Task: estimate the HSE06 result for Ca incorporated on the Sn sublattice in rutile tin dioxide (P42/mnm) (charge -1, spin 1/2, about Cs symmetry, nucleus: Sn with 6 O at 1.99 to 2.08 Å, 4.77 Å from the atom with the most spin) (remark: the isotropic part lacks core polarization).
Answer: isotropic ¹¹⁹Sn hyperfine coupling a 12.7 MHz and axial ¹¹⁹Sn hyperfine coupling b (A∥ = a + 2b) 0.26 MHz

Q: What does HSE06 give for Te on a lattice site neighboring Sn on a lattice site in silicon (charge +1, spin 1/2, about C3v symmetry, nucleus: Sn with 3 Si at 2.51 to 2.52 Å and 1 Te at 2.83 Å, part of the defect, 4.35 Å from the atom with the most spin) (remark: probably depends on the cell's size; the isotropic part lacks core polarization)?
A: The isotropic ¹¹⁹Sn hyperfine coupling a is -15.8 MHz and the axial ¹¹⁹Sn hyperfine coupling b (A∥ = a + 2b) is -31.8 MHz.

Q: What does DD-PBE0 on HSE06 geometries give for interstitial O neighboring Sn incorporated on the In sublattice in cubic indium oxide (charge 0, spin 1/2, on the In site with 6 O at a mean 2.19 Å, about C1 symmetry, nucleus: Sn with 7 O at 2.04 to 2.22 Å, part of the defect, 2.04 Å from the atom with the most spin) (remark: this charge is never the stable one; the isotropic part lacks core polarization)?
A: The isotropic ¹¹⁹Sn hyperfine coupling a is 302 MHz and the axial ¹¹⁹Sn hyperfine coupling b (A∥ = a + 2b) is 8.55 MHz.